According to DFT-PBE, monoclinic Ga₃AlO₆ (Cm) (+0.8% uniaxial strain along [010]) has an energy relative to the unstrained cell of 0.500 meV/atom and a uniaxial stress, positive in tension of 2.089 GPa.
According to DFT-PBE, monoclinic magnesium metagermanate (MgGeO₃) (C2/m) (+1.5% uniaxial strain along [100], other dimensions held) has an energy relative to the unstrained cell of 1.127 meV/atom and a uniaxial stress, positive in tension of 2.060 GPa.
According to GFN1-xTB (tight binding), rhombohedral InGaAl₂P₄ (R3m) (+1.5% biaxial strain in the (10-10) plane) has an energy relative to the unstrained cell of 4.117 meV/atom and a mean in-plane stress, positive in tension of 1.904 GPa.
According to rev-vdW-DF2, CsKSnCl6 (F-43m) (-0.8% uniaxial strain along [001]) has an energy relative to the unstrained cell of 0.087 meV/atom and a uniaxial stress, positive in tension of -0.119 GPa.
At the DFT-PBE level, rhombohedral CdZnSn₂O₆ (R3) (+3% shear strain between [11-20] and [0001]) shows an energy relative to the unstrained cell of 0.676 meV/atom and a shear stress of 0.580 GPa.
At the PET-MAD-S 1.6 (machine-learned potential) level, Cu3TaSe2S2 (Cmm2) (+2% biaxial strain in the (001) plane) shows an energy relative to the unstrained cell of 4.862 meV/atom and a mean in-plane stress, positive in tension of 1.738 GPa.
At the PET-OMat-S (machine-learned potential) level, rhombohedral PtNi₃Si₄ (R3) (-1.5% biaxial strain in the (0001) plane) shows an energy relative to the unstrained cell of 3.292 meV/atom and a mean in-plane stress, positive in tension of -2.693 GPa.
At the MACE-MPA-0 (machine-learned potential) level, dhcp silver (-0.75% uniaxial strain along [1-100]) shows an energy relative to the unstrained cell of 0.237 meV/atom and a uniaxial stress, positive in tension of -0.559 GPa.